| Formula | Symmetry | Case | Functional | Remark | Harmonic mean of the directional hole effective masses [m_e] | E_strained − E_unstrained [meV/atom] | Longitudinal stress in uniaxial tension (+) or compression (−) [GPa] |
|---|---|---|---|---|---|---|---|
| Ag2CO3 | P21/m | +2% uniaxial strain along [001] | DFT (PBEsol) | doubtful: it relaxed to a cell whose proportions differ from the given one's by over 8% | 1.065 | 0.428 | 0.672 |